Calculated properties

Zr0.625Nb0.375O2 (P21/c), random alloy | r²SCAN | mean sizes of spin moments in atomic spheres (Nb): 0.41 μB
Y3CuO6 (P-1), Hf on Y's site, site 1a at 0 0 0 | HSE (remark: further charges may be stable) | transition level above valence band (+1/0): 1.17 eV | transition level below conduction band (+1/0): 1.09 eV
monoclinic antimony trisulfide(20-1) (C2/m, No. 12), outermost layer Sb, subsurface Sb and S | r2SCAN+rVV10 | outer atoms move out from slab middle (Sb): -0.21 Å
monoclinic Sr$_{6}$SeS$_{5}$ (C2/m, No. 12), interstitial S | r2SCAN+rVV10 with HSE06 band edges | transition level above valence band (+1/0): 0.33 eV | transition level below conduction band (+1/0): 3.02 eV | transition level above valence band (0/-2): 3.20 eV | transition level below conduction band (0/-2): 0.16 eV